First-principles data

Compound; Symmetry; System; Functional; Remark; E_surf [J/m²]
CsNaPo; No. 129; (100) surface, 8.0 Å slab; PET-MAD-S 1.6 (machine-learned potential); -; 0.3
CaLa₂Pt₂PdSn₃; No. 38; (110) surface, 7.9 Å slab; vdW-DF2; doubtful: it includes the strain energy of another functional's geometry; 0.9